Computed values

| crystal | system | functional | remark | result |
|---|---|---|---|---|
| amorphous In-Ga-Zn-O (In:Ga:Zn = 1:4:1) | O atom (neighbours Ga at 1.85 Å (which has 5 O), Ga at 1.93 Å (5 O), In at 2.11 Å (5 O)), defect-free, quenched sample 7, 1 eV broadening, energy scale calibrated to ZnO's measured peak | r2SCAN with half a core hole | such values missed their lab check; a learned potential made the glass | oxygen K-edge XAS onset (0.25 Mb cross-section threshold) 531.99 eV; centre of gravity of the oxygen K-edge X-ray absorption spectrum over 528–548 eV 538.96 eV; E_peak (O K-edge XAS, peak 1 of 3) 535.2 eV; O K-edge absorption peak energy (2nd of 3 peaks) 536.7 eV; hν at O K-edge XAS peak 3 of 3 543.5 eV |
| amorphous InGaZnO4 | O atom (of a hydroxyl; neighbours In at 2.10 Å (which has 6 O), In at 2.14 Å (5 O); H at 0.995 Å; 1.0 Å from the defect) at interstitial H (charge +1; as a hydroxyl; nearest metals Zn at 2.6 Å, In at 2.6 Å, Ga at 2.6 Å, In at 2.7 Å and Zn at 2.8 Å), 1 eV broadening, energy scale calibrated to ZnO's measured peak | LAK with a full core hole on r2SCAN geometries | such values missed their lab check; a learned potential made the glass; includes a lasting rearrangement of the glass | oxygen K-edge XAS onset (0.25 Mb cross-section threshold) 532.80 eV; centre of gravity of the oxygen K-edge X-ray absorption spectrum over 528–548 eV 539.58 eV; E_peak (O K-edge XAS, peak 1 of 3) 536.2 eV; O K-edge absorption peak energy (2nd of 3 peaks) 539.3 eV; hν at O K-edge XAS peak 3 of 3 547.1 eV |
| amorphous In-Ga-Zn-O (In:Ga:Zn = 4:2:3) | O atom (neighbours Zn at 1.91 Å (which has 4 O), In at 2.11 Å (5 O), In at 2.14 Å (6 O), Zn at 2.26 Å (5 O)), defect-free, quenched sample 5, 1 eV broadening, energy scale calibrated to ZnO's measured peak | r2SCAN with a full core hole | such values missed their lab check; a learned potential made the glass | oxygen K-edge XAS onset (0.25 Mb cross-section threshold) 531.58 eV; centre of gravity of the oxygen K-edge X-ray absorption spectrum over 528–548 eV 538.60 eV; E_peak (O K-edge XAS, peak 1 of 2) 534.3 eV; O K-edge absorption peak energy (2nd of 2 peaks) 540.3 eV |
| amorphous In-Ga-Zn-O (In:Ga:Zn = 4:1:1) | O atom (of a hydroxyl; neighbours Ga at 1.98 Å (which has 4 O), Zn at 2.05 Å (4 O), In at 2.23 Å (6 O); H at 1.023 Å; 1.02 Å from the defect) at interstitial H (charge +1; as a hydroxyl; nearest metals Zn at 2.4 Å, Ga at 2.5 Å, In at 2.6 Å, In at 2.8 Å and In at 2.9 Å), 1 eV broadening, energy scale calibrated to ZnO's measured peak | LAK with a full core hole on r2SCAN geometries | such values missed their lab check; a learned potential made the glass | oxygen K-edge XAS onset (0.25 Mb cross-section threshold) 533.90 eV; centre of gravity of the oxygen K-edge X-ray absorption spectrum over 528–548 eV 539.64 eV; E_peak (O K-edge XAS, peak 1 of 3) 536.0 eV; O K-edge absorption peak energy (2nd of 3 peaks) 537.9 eV; hν at O K-edge XAS peak 3 of 3 539.6 eV |
| amorphous In-Ga-Zn-O (In:Ga:Zn = 2:1:2) | O atom (neighbours Ga at 1.89 Å (which has 4 O), Ga at 1.90 Å (5 O), In at 2.33 Å (6 O), In at 2.48 Å (6 O)), defect-free, quenched sample 7, 1 eV broadening, energy scale calibrated to ZnO's measured peak | r2SCAN with half a core hole | such values missed their lab check; a learned potential made the glass | oxygen K-edge XAS onset (0.25 Mb cross-section threshold) 532.40 eV; centre of gravity of the oxygen K-edge X-ray absorption spectrum over 528–548 eV 538.61 eV; E_peak (O K-edge XAS, peak 1 of 2) 534.8 eV; O K-edge absorption peak energy (2nd of 2 peaks) 538.1 eV |
| amorphous In-Ga-Zn-O (In:Ga:Zn = 2:1:1) | O atom (neighbours Ga at 1.88 Å (which has 4 O), In at 2.12 Å (5 O), In at 2.24 Å (6 O), In at 2.65 Å (6 O)), defect-free, quenched sample 6, 1 eV broadening, energy scale calibrated to ZnO's measured peak | r2SCAN with half a core hole | such values missed their lab check; a learned potential made the glass | oxygen K-edge XAS onset (0.25 Mb cross-section threshold) 531.48 eV; centre of gravity of the oxygen K-edge X-ray absorption spectrum over 528–548 eV 538.55 eV; E_peak (O K-edge XAS, peak 1 of 4) 534.7 eV; O K-edge absorption peak energy (2nd of 4 peaks) 538.2 eV; hν at O K-edge XAS peak 3 of 4 542.9 eV; location of the 4th of 4 maxima in the O K-edge absorption cross-section 546.4 eV |
| indium zinc oxide (amorphous, 1 In per 2 Zn) | mean spectrum of 8 random O atoms, defect-free, quenched sample 6, 1 eV broadening, energy scale calibrated to ZnO's measured peak | r2SCAN with half a core hole | such values missed their lab check; a learned potential made the glass | oxygen K-edge XAS onset (0.25 Mb cross-section threshold) 531.47 eV; centre of gravity of the oxygen K-edge X-ray absorption spectrum over 528–548 eV 538.57 eV; position of the only O K-edge absorption peak 538.0 eV |
| indium zinc oxide (amorphous, 1 In per 1 Zn) | O atom (of a hydroxyl; neighbours Zn at 2.03 Å (which has 5 O), In at 2.27 Å (6 O), In at 2.36 Å (5 O); H at 0.984 Å; 0.98 Å from the defect) at interstitial H (charge +1; as a hydroxyl; nearest metals Zn at 2.5 Å, Zn at 2.6 Å, Zn at 2.6 Å, In at 2.6 Å and In at 2.8 Å), 1 eV broadening, energy scale calibrated to ZnO's measured peak | r2SCAN with half a core hole | such values missed their lab check; a learned potential made the glass | oxygen K-edge XAS onset (0.25 Mb cross-section threshold) 533.20 eV; centre of gravity of the oxygen K-edge X-ray absorption spectrum over 528–548 eV 540.02 eV; E_peak (O K-edge XAS, peak 1 of 2) 536.0 eV; O K-edge absorption peak energy (2nd of 2 peaks) 540.6 eV |
| indium gallium oxide (amorphous, 2 In per 1 Ga) | O atom (neighbours In at 2.15 Å (which has 5 O), In at 2.21 Å (5 O), In at 2.22 Å (5 O), In at 2.38 Å (6 O); 2.33 Å from the defect) at an O vacancy (charge 0; the missing O was bonded to 2 In and 1 Ga; nearest metals Ga at 1.6 Å, In at 2.0 Å, In at 2.6 Å, In at 3.1 Å and In at 3.4 Å), 1 eV broadening, energy scale calibrated to ZnO's measured peak | r2SCAN with half a core hole | such values missed their lab check; a learned potential made the glass | oxygen K-edge XAS onset (0.25 Mb cross-section threshold) 531.20 eV; centre of gravity of the oxygen K-edge X-ray absorption spectrum over 528–548 eV 537.70 eV; E_peak (O K-edge XAS, peak 1 of 2) 533.2 eV; O K-edge absorption peak energy (2nd of 2 peaks) 538.8 eV |
| amorphous In-Zn oxide (In:Zn = 2:1) | O atom (of a hydroxyl; neighbours Zn at 2.13 Å (which has 5 O), In at 2.17 Å (6 O), In at 2.27 Å (6 O); H at 0.978 Å; 0.98 Å from the defect) at interstitial H (charge +1; as a hydroxyl; nearest metals Zn at 2.4 Å, In at 2.5 Å, Zn at 2.5 Å, In at 2.9 Å and Zn at 3.1 Å), 1 eV broadening, energy scale calibrated to ZnO's measured peak | LAK with a full core hole on r2SCAN geometries | such values missed their lab check; a learned potential made the glass | oxygen K-edge XAS onset (0.25 Mb cross-section threshold) 533.56 eV; centre of gravity of the oxygen K-edge X-ray absorption spectrum over 528–548 eV 539.32 eV; E_peak (O K-edge XAS, peak 1 of 3) 536.6 eV; O K-edge absorption peak energy (2nd of 3 peaks) 538.7 eV; hν at O K-edge XAS peak 3 of 3 543.8 eV |
| indium zinc oxide (amorphous, 5 In per 1 Zn) | O atom (neighbours In at 2.09 Å (which has 5 O), In at 2.09 Å (6 O), In at 2.11 Å (6 O)), defect-free, quenched sample 6, 1 eV broadening, energy scale calibrated to ZnO's measured peak | r2SCAN with half a core hole | such values missed their lab check; a learned potential made the glass | oxygen K-edge XAS onset (0.25 Mb cross-section threshold) 531.32 eV; centre of gravity of the oxygen K-edge X-ray absorption spectrum over 528–548 eV 538.54 eV; E_peak (O K-edge XAS, peak 1 of 3) 533.4 eV; O K-edge absorption peak energy (2nd of 3 peaks) 537.7 eV; hν at O K-edge XAS peak 3 of 3 540.6 eV |
| amorphous In-Ga oxide (In:Ga = 1:5) | O atom (neighbours Ga at 1.88 Å (which has 4 O), Ga at 1.89 Å (4 O), Ga at 1.98 Å (4 O); 2.21 Å from the defect) at an O vacancy (charge +2; the missing O was bonded to 1 In and 2 Ga; nearest metals Ga at 2.1 Å, Ga at 2.4 Å, In at 2.5 Å, Ga at 3.6 Å and Ga at 3.6 Å), 1 eV broadening, energy scale calibrated to ZnO's measured peak | r2SCAN with a full core hole | such values missed their lab check; a learned potential made the glass; includes a lasting rearrangement of the glass | oxygen K-edge XAS onset (0.25 Mb cross-section threshold) 532.52 eV; centre of gravity of the oxygen K-edge X-ray absorption spectrum over 528–548 eV 538.22 eV; E_peak (O K-edge XAS, peak 1 of 2) 533.9 eV; O K-edge absorption peak energy (2nd of 2 peaks) 538.4 eV |
| gallium zinc oxide (amorphous, 2 Ga per 1 Zn) | O atom (of a hydroxyl; neighbours Ga at 1.93 Å (which has 5 O), Zn at 2.18 Å (5 O), Zn at 2.24 Å (5 O); H at 0.971 Å; 0.97 Å from the defect) at interstitial H (charge +1; as a hydroxyl; nearest metals Ga at 2.3 Å, Zn at 2.6 Å, Zn at 2.6 Å, Ga at 3.0 Å and Zn at 3.3 Å), 1 eV broadening, energy scale calibrated to ZnO's measured peak | LAK with a full core hole on r2SCAN geometries | such values missed their lab check; a learned potential made the glass | oxygen K-edge XAS onset (0.25 Mb cross-section threshold) 533.91 eV; centre of gravity of the oxygen K-edge X-ray absorption spectrum over 528–548 eV 539.32 eV; E_peak (O K-edge XAS, peak 1 of 3) 535.6 eV; O K-edge absorption peak energy (2nd of 3 peaks) 539.5 eV; hν at O K-edge XAS peak 3 of 3 542.0 eV |
| amorphous In-Ga-Zn-O (In:Ga:Zn = 2:2:1) | O atom (of a hydroxyl; neighbours Zn at 2.09 Å (which has 4 O), In at 2.16 Å (6 O), Zn at 2.18 Å (6 O); H at 0.977 Å; 0.98 Å from the defect) at interstitial H (charge +1; as a hydroxyl; nearest metals Zn at 2.4 Å, Zn at 2.6 Å, In at 2.7 Å, In at 2.7 Å and In at 2.8 Å), 1 eV broadening, energy scale calibrated to ZnO's measured peak | LAK with a full core hole on r2SCAN geometries | such values missed their lab check; a learned potential made the glass | oxygen K-edge XAS onset (0.25 Mb cross-section threshold) 533.33 eV; centre of gravity of the oxygen K-edge X-ray absorption spectrum over 528–548 eV 539.35 eV; E_peak (O K-edge XAS, peak 1 of 3) 536.7 eV; O K-edge absorption peak energy (2nd of 3 peaks) 539.3 eV; hν at O K-edge XAS peak 3 of 3 545.4 eV |
| amorphous In-Ga-Zn-O (In:Ga:Zn = 2:3:1) | O atom (neighbours Ga at 1.91 Å (which has 4 O), Ga at 2.12 Å (4 O), In at 2.15 Å (5 O), In at 2.57 Å (6 O); 2.4 Å from the defect) at an O vacancy (charge 0; the missing O was bonded to 2 In and 2 Ga; nearest metals In at 1.9 Å, Ga at 1.9 Å, Ga at 2.4 Å, In at 2.4 Å and In at 3.6 Å), 1 eV broadening, energy scale calibrated to ZnO's measured peak | r2SCAN with half a core hole | such values missed their lab check; a learned potential made the glass | oxygen K-edge XAS onset (0.25 Mb cross-section threshold) 531.53 eV; centre of gravity of the oxygen K-edge X-ray absorption spectrum over 528–548 eV 538.08 eV; E_peak (O K-edge XAS, peak 1 of 3) 533.3 eV; O K-edge absorption peak energy (2nd of 3 peaks) 536.9 eV; hν at O K-edge XAS peak 3 of 3 538.5 eV |
| amorphous In-Ga-Zn-O (In:Ga:Zn = 2:1:3) | O atom (neighbours Ga at 1.85 Å (which has 4 O), In at 2.22 Å (5 O), In at 2.34 Å (6 O)), defect-free, quenched sample 1, 1 eV broadening, energy scale calibrated to ZnO's measured peak | r2SCAN with a full core hole | such values missed their lab check; a learned potential made the glass | oxygen K-edge XAS onset (0.25 Mb cross-section threshold) 531.28 eV; centre of gravity of the oxygen K-edge X-ray absorption spectrum over 528–548 eV 538.17 eV; E_peak (O K-edge XAS, peak 1 of 4) 532.7 eV; O K-edge absorption peak energy (2nd of 4 peaks) 537.2 eV; hν at O K-edge XAS peak 3 of 4 538.7 eV; location of the 4th of 4 maxima in the O K-edge absorption cross-section 544.5 eV |